Computed values

According to r²SCAN+rVV10, monoclinic C2H8AuClN4S2 (No. 15) has a first-neighbor distance r(N–H) of 1.01 angstrom, a first-neighbor distance r(C–N) of 1.33 angstrom, a first-neighbor distance r(C–S) of 1.72 angstrom, a first-neighbor distance r(H–Cl) of 2.24 angstrom and a first-neighbor distance r(Au–S) of 2.29 angstrom.
According to r²SCAN+U, Ce7O12 (R-3) has a first-neighbor distance r(Ce–O) of 2.26 angstrom.
At the DFT-r2SCAN level, Mg2Ni3Ge2 (R3m) shows a first-neighbor distance r(Ni–Ge) of 2.39 angstrom and a first-neighbor distance r(Mg–Ni) of 2.42 angstrom.
According to r²SCAN+rVV10, rhombohedral Tl2HgZrCl6 (No. 146) has a first-neighbor distance r(Zr–Cl) of 2.47 angstrom, a first-neighbor distance r(Tl–Cl) of 3.14 angstrom and a first-neighbor distance r(Tl–Hg) of 3.45 angstrom.